gaseous NbCl4(NHtBu), name: (tert-butylamido)tetrachloroniobium by ωB97M-V//ωB97X-D3(BJ) (remark: the ion is at best metastable) -> change in the cation's energy on relaxing from the neutral's geometry -1.29 eV